First-principles data

theta-alumina; r2SCAN, of the electrons alone, at long wavelengths; refractive index 1.724; birefringence δ 0.010; vs observed: Al2O3 (corundum, R-3c): size of the birefringence = 0.008 (ruby and sapphire varieties); Al2O3 (phase not stated): refractive index = 1.768 (single crystal, at 589.3 nm, 300 K)